4H-SiC(0001) surface with each outermost Si atom capped by a single H, reaction Si-H* + MoO2Cl2 → Si-(MoO2Cl2·H)*, surface cell area 0.98 nm² by HSE06-D3(BJ)//r²SCAN+rVV10 (remark: r2SCAN+rVV10 missed its lab check on barriers; on the hexagonally stacked one of this polytype's two terraces) -> activation energy E_a referenced to the adsorbed state 1.04 eV, apparent barrier (transition state vs. separated reactants) 0.54 eV